At the r2SCAN+rVV10 level, Zr2HSe (P4/nmm) (face: (0 0 1)) shows an A({001})/A_total from the Wulff construction of 65 %.